With DD-r2SCANH with spin-orbit coupling, we obtain for In₁₀MgSe₁₀S₆ (R-3m, no. 166) a computed electronic band gap of 1.10 eV. Calculations on the scandium rhenium boride Sc₂ReB₃ (Cmcm, no. 63) with DFT (r2SCAN) yield a compression modulus of 176 GPa. With DFT (r2SCAN), we obtain for Ta₂SiO₇ (C2/c, no. 15) an energy gain upon hole self-trapping of 0.75 eV and a single-particle level of the hole polaron measured from the VBM of 2.01 eV. Calculations on a (11-20)-oriented surface of intermetallic Zr₄Mn₃Fe₃Co₂ (R-3m, no. 166) with DFT (r2SCAN) yield a surface energy σ of 2.22 J m⁻². With DFT (r2SCAN), we obtain for a (100)-oriented surface of Mn₂SiO₄ (Pnma, no. 62) a surface energy σ of 0.77 J m⁻². Calculations on a (111)-oriented surface of intermetallic PtAg₃ (Pm-3m, no. 221) with DFT (r2SCAN) yield a surface energy σ of 1.08 J m⁻². With DFT (r2SCAN), we obtain for Al₂Fe₃MnWV (R3m, no. 160) a compression modulus of 251 GPa. Calculations on MgSeO₃·3H₂O (P2₁3, no. 198) with DFT (r2SCAN) yield a shear modulus μ of 19 GPa and a modulus of elasticity of 49 GPa. With hybrid DFT (HSE06), we obtain for the lithium lutetium oxide Li₁₀Lu₁₀O₁₉ (C2, no. 5) a computed electronic band gap of 2.76 eV. With DFT (r2SCAN), we obtain for Ga₃Ca₃SbSi₂O₁₄ (P321, no. 150) a computed electronic band gap of 4.37 eV. With r2SCAN+U+rVV10, we obtain for a (10-1)-oriented surface of VO₂F (C2/c, no. 15) a surface energy σ of 0.27 J m⁻². With the study of a defect (r2SCAN, against HSE06's band edges, with one trapped carrier's self-interaction removed), we obtain for the Al_Be defect in sodium lithium beryllium sulfide Na₃Li₃BeS₄ (P6₃mc, no. 186) a mid-gap defect formation energy in the most favourable chemical-potential limit of 0.12 eV. Calculations on α-quartz SiO2 (P3221) with DFT (r2SCAN) yield an energy gain upon hole self-trapping of 0.69 eV and a single-particle level of the hole polaron measured from the VBM of 2.04 eV. Calculations on Cr₈Al₇TlSb₈O₄₈ (Cmm2, no. 35) with DFT (r2SCAN) (remark: the magnetic order is undecided) yield a magnetization M of 0.17 Bohr magnetons per atom. Calculations on Gd2Pd2O7 (P21) with DFT (r2SCAN) yield a volume of 12.2 A^3/atom. Calculations on the calcium copper nickel oxide Ca₇Cu₈NiO₁₆ (Amm2, no. 38) with r2SCAN+U yield a volume of 11.7 A^3/atom. With RPBE, we obtain for a (001)-oriented surface of intermetallic MoNi₃ (Pmmn, no. 59) (slab: large) a RPBE ΔE_ads(*H) of -0.45 eV, a RPBE ΔE_ads(*N) of -0.62 eV and a hydrogen adsorption energy minus nitrogen adsorption energy calculated with the RPBE functional of 0.17 eV. Calculations on a (201)-oriented surface of barium mercury sulfide BaHgS₂ (Pa-3, no. 205) with r2SCAN+rVV10 yield a surface energy σ of 0.60 J m⁻². With r2SCAN, against HSE06's band edges, we obtain for interstitial F in Mg4ZnO5 (C2/m) a donor level below the CBM of 2.72 eV, an EA − EV of 2.68 eV and a depth of the defect's deepest level from the nearer band edge of 2.68 eV. With DFT (r2SCAN), we obtain for a (0001)-oriented surface of scandium nickel boride Sc₃Ni₇B₂ (P6₃/mmc, no. 194) (spin-paired calculation) a surface energy σ of 2.16 J m⁻². Calculations on Na₃BiB₂O₆ (P2₁/c, no. 14) with DFT (r2SCAN) yield a computed smallest direct band-gap energy Eg,dir of 4.35 eV. Calculations on K9HC13O(OH)8 (P1) with r2SCAN+rVV10 yield a magnetization M of 0.00 Bohr magnetons per atom. Calculations on a neutral Ga vacancy in BaGa2Se4 (Cccm) with DFT (r2SCAN) yield a vacancy-induced Δμ_tot of 1 μB. With DFT (r2SCAN), we obtain for intermetallic Ni₂Zn₃ (I4/mmm, no. 139) a magnetization M of 0.00 Bohr magnetons per atom.